Computed values

AlMe3 adsorbed on bare Mo(110), coverage 0.89 per nm², intact / vdW-DF2 (remark: at best metastable, as a reacted form is lower in r2SCAN+rVV10) / minimum Al-Mo distance between adsorbate Al and surface Mo 2.82 Å